Simulation summary

According to harmonic transition-state theory on RPBE//rev-vdW-DF2, (CH<sub>3</sub>)<sub>3</sub>CNH<sub>2</sub>(ads) → CH<sub>3</sub>C(CH<sub>2</sub>)(CH<sub>3</sub>)NH<sub>2</sub>(ads) + H(ads) on MeCp-covered Ru(0001) (1.9 MeCp/nm²) (slab area 1.59 × 10⁻¹⁴ cm² per cell) (remark: may be too fast, as any rise to the separated fragments isn't counted; the reactant is unbound in this method, so this means little) has a 200 °C forward rate constant, log10(k/s⁻¹) of 2.3, a 300 °C forward rate constant, log10(k/s⁻¹) of 4.0 and a 400 °C forward rate constant, log10(k/s⁻¹) of 5.3.
At the harmonic transition-state theory on RPBE//rev-vdW-DF2 level, the surface reaction Ir(cyclo[C(CH<sub>2</sub>CH<sub>2</sub>)CHCHCHCH])_ads → Ir_ads + cyclo[C(CH<sub>2</sub>CH<sub>2</sub>)CHCHCHCH]_ads on Ir(100) (remark: an adsorbate's ring lies on the surface, and has nearly left its metal; the surface itself rearranges; the barrier may be far too high, as the path may not begin at the reactant's lowest pose; only an estimate, as no saddle converged) shows a 200 °C forward rate constant, log10(k/s⁻¹) of 4.1, a 300 °C forward rate constant, log10(k/s⁻¹) of 5.6 and a 400 °C forward rate constant, log10(k/s⁻¹) of 6.6.
At the harmonic transition-state theory on RPBE//rev-vdW-DF2 level, CH<sub>3</sub>CH<sub>2</sub>I(a) → C<sub>2</sub>H<sub>5</sub>(a) + I(a) on the Rh(111) surface with a preadsorbed iodine density of 5.0 atoms/nm² (slab area 1.01 × 10⁻¹⁴ cm² per cell) (remark: the reactant is unbound in this method, so this means little) shows a 200 °C forward rate constant, log10(k/s⁻¹) of 2.7, a 300 °C forward rate constant, log10(k/s⁻¹) of 4.6 and a 400 °C forward rate constant, log10(k/s⁻¹) of 5.9.